First-principles data

DFT (r2SCAN) run on Ca3N2 (C2/m), at 300 kelvin finished: cutoff frequency for 50% of the phonon heat transport in 100 nm grains = 97 cm-1, cutoff frequency for 90% of the phonon heat transport in 100 nm grains = 285 cm-1
r²SCAN+rVV10 run on La4N2Te3 (Pnma) finished: first moment of the normalized lanthanum partial phonon density of states = 119 cm-1, first moment of the normalized nitrogen partial phonon density of states = 402 cm-1, first moment of the normalized tellurium partial phonon density of states = 92 cm-1
DFT (r2SCAN) run on B2Cu2S3Se (C2), at 300 kelvin finished: κ_L,a = 9.7 W/(m K), lattice thermal conductivity along the b axis = 7.8 W/(m K), lattice thermal conductivity along [001] = 9.6 W/(m K)
DFT (r2SCAN) run on AlCdLa3S7 (P63) finished: high-frequency dielectric constant = 6.35, ionic dielectric constant = 11.8, optical refractive index = 2.52, optical birefringence = 0.003, sub-bandgap reflectance = 0.186, optical polarizability = 43.2 Å³ per formula unit
r²SCAN+U run on Ba2NiIrO6 (Fm-3m), at 300 K finished: Λ_median of heat-carrying phonons = 33 nm, v_median of heat-carrying phonons = 2.7 km s⁻¹, median relaxation time of heat-carrying phonons = 13 ps
DFT (r2SCAN) run on BiIrP (P21/c), at 300 kelvin finished: force from third-order IFCs as % of that from second-order IFCs at classical thermal displacements = 13, four-phonon scattering as a percentage of all scattering of heat-carrying phonons = 4, off-diagonal contribution to lattice thermal conductivity in percent = 0.00
r²SCAN+SOC run on B2O4Sr (P21/c), hole transport (remark: The holes are so heavy that they may hop rather than move in bands, which the calculation assumes) finished: maximum power factor divided by relaxation time at 300 K = 11 ×10¹⁰ W/(m K² s), maximum power factor divided by relaxation time at 600 K = 12 ×10¹⁰ W/(m K² s), maximum power factor divided by relaxation time at 900 K = 12 ×10¹⁰ W/(m K² s)
r²SCAN+rVV10 and r²SCAN run on As4Ga4HgSe (R3m) finished: maximum squared thickness-shear coupling factor = 0.7 %, thin-film piezo coefficient e31f (max.) = 0.22 C m⁻², maximum piezoelectric energy-harvesting figure of merit (FOM) = 0.4 GPa
HSE06+SOC run on F13KSb4 (I4/m), electrons as charge carriers finished: Seebeck coefficient at 900 K and a carrier concentration of 1e+18 cm⁻³ = -742 μV/K, Seebeck coefficient at 900 K and a carrier concentration of 1e+19 cm⁻³ = -543 μV/K, Seebeck coefficient at 900 K and a carrier concentration of 1e+20 cm⁻³ = -345 μV/K, Seebeck coefficient at 900 K and a carrier concentration of 1e+21 cm⁻³ = -152 μV/K
DFT (r2SCAN) run on Ag2FO3P (C2/c) finished: rms atomic displacement of silver per Cartesian direction at 298 K = 0.164 Å, rms atomic displacement of phosphorus per Cartesian direction at 298 K = 0.129 Å, rms atomic displacement of oxygen per Cartesian direction at 298 K = 0.157 Å, rms atomic displacement of fluorine per Cartesian direction at 298 K = 0.173 Å
DFT (r2SCAN) run on Al3CuP2Se2 (P-4m2), at 600 kelvin finished: κ_L,a = 5.0 W/(m K), lattice thermal conductivity along the b axis = 5.0 W/(m K), lattice thermal conductivity along [001] = 2.1 W/(m K)
DFT (r2SCAN) run on Al5C3N (P63/mmc), at 600 kelvin finished: κ_L,a = 8.3 W/(m K), lattice thermal conductivity along the b axis = 8.3 W/(m K), lattice thermal conductivity along [001] = 7.6 W/(m K)
DFT (r2SCAN) run on long-period superstructure ε-Cu3Sn finished: phonon cut-off frequency ν_max = 220 cm-1, ⟨ω_ph⟩ = 132 cm-1, T_D derived from the average phonon frequency = 254 K, max. phononic bandgap width = 0 cm-1, zero-point energy (ZPE) = 24.6 meV atom⁻¹, mass-specific isochoric heat capacity at 298 K = 0.311 J/(g K)
DFT (r2SCAN) run on KS4SiYb (P21), at 600 kelvin finished: force from third-order IFCs as % of that from second-order IFCs at classical thermal displacements = 27, four-phonon scattering as a percentage of all scattering of heat-carrying phonons = 16, off-diagonal contribution to lattice thermal conductivity in percent = 25
DFT (r2SCAN) run on BiO4Ta (P-1) finished: mean onsite force constant of the bismuth atoms = 178 N/m, mean onsite force constant of the tantalum atoms = 484 N/m, mean onsite force constant of the oxygen atoms = 198 N/m
DFT (r2SCAN) run on CuKO (I4/mmm), at 300 kelvin finished: lattice thermal conductivity = 2.9 W/(m K), isotopically pure κ_ph = 2.9 W/(m K), lattice thermal conductivity at a crystallite size of 100 nm = 2.2 W/(m K), phononic thermal diffusivity = 1.6 mm²/s, volumetric heat capacity at constant volume = 1.84 MJ/(m³ K), heat-capacity-weighted mean anharmonic linewidth relative to frequency (%) = 2.4